1. V₄OF₆ in P4/mmm: r2SCAN+U net spin moment 0.0 Bohr magnetons per atom
2. TlCaI3 in Imma: HSEsol net spin moment 0.0 Bohr magnetons per atom
3. HfBa₂S₄ in I4/mmm: r2SCAN+rVV10 net spin moment 0.0 Bohr magnetons per atom
4. RuAsPo in P2₁/c: r²SCAN net spin moment 0.0 Bohr magnetons per atom